At the DD-RSH-CAM level, the Co_Hf defect in ordered Hf0.5Zr0.5O2 in P-1 (atomically ordered alloy) shows a shortest Co–O separation, defect charge +2 of 1.78 Å, a magnitude of the Co displacement from its lattice site for defect charge +2 of 0.65 Å, a shortest Co–O separation, defect charge 0 of 1.87 Å, a magnitude of the Co displacement from its lattice site for defect charge 0 of 0.34 Å, a shortest Co–O separation, defect charge -1 of 1.88 Å and a magnitude of the Co displacement from its lattice site for defect charge -1 of 0.21 Å.
At the r2SCAN meta-GGA level, the Co_i defect in ferroelectric TaLiO3 in R3c shows a shortest Co–O separation, defect charge +4 of 1.84 Å, a shortest Co–O separation, defect charge +3 of 1.90 Å, a shortest Co–O separation, defect charge +2 of 2.02 Å and a shortest Co–O separation, defect charge +1 of 2.11 Å.